Computed values

DFT (PBEsol) gives monoclinic Ru₇Ga₃ (space group C2/m) a lowest optical phonon frequency at Γ (imaginary shown as negative) of -46.64 cm⁻¹.